Computed values

| compound | case | theory | remark | quadrupole coupling C_Q of ¹⁷O [MHz] | field-gradient asymmetry η |
|---|---|---|---|---|---|
| low-density a-InGaZnO4 (ρ = 5.53 g/cm³) | O atom (bonded to 2 In and 1 Zn; 3.95 Å from the defect) at an O vacancy holding one H (charge +1; as H on metal; the missing O was bonded to 2 In and 1 Zn; nearest metals In at 2.1 Å, In at 2.1 Å, Zn at 2.7 Å, Zn at 3.6 Å and Zn at 3.6 Å) | r2SCAN | such values missed their lab check; a learned potential made the glass | 5.08 | 0.49 |